monoclinic HfO2 [P2_1/c], Co_Hf, charge 0, spin 5/2, about C1 symmetry, nucleus: O with 3 Hf at 2.13 to 2.25 Å and 1 Co at 2.14 Å, 2.14 Å from the atom with the most spin by HSE06 (remark: a lower, rearranged state exists) -> ¹⁷O principal hyperfine coupling constant (smallest in magnitude) -5.27 MHz, intermediate-magnitude principal value of the ¹⁷O hyperfine tensor -6.75 MHz, principal component of A(¹⁷O) with the largest absolute value -13.5 MHz, core spin-polarisation contribution to A_iso(¹⁷O) 2.10 MHz